Computed values

formula; space group; method; mean free-carrier plasma frequency ω_pl [eV]
Ba8Nb7O24; P-3m1; r2SCAN, from the Fermi surface; 2.01